First-principles data

Crystal, Symmetry, Case, Theory, Remark, Mean electron mass [electron masses]
CsHgN3O6, "R3, rhombohedral", -, AM05, -, 0.35
Pb2SnS2Te, "P-3m1, trigonal", -, TPSS, doubtful: the gap is so narrow that the bands may be inverted, 0.11
HMnOI, "Pmc21, orthorhombic", -2% biaxial strain in the (010) plane, DFT-r2SCAN, -, 0.35
SrAl2As2, "R-3m, rhombohedral", -, DFT-r2SCAN, -, 0.33
InAl2PSb2, "Cm, monoclinic", -, DFT-PBEsol, doubtful, 0.10
Zn3InBiSe6, "R3, rhombohedral", -, DFT-HSE06, -, 0.24
C7H8Te, "P21, monoclinic", -, N12, doubtful, 2.62
MgAl2O4 spinel, "Fd-3m, cubic", -0.5% biaxial strain in the (110) plane, DFT-PBEsol, -, 0.38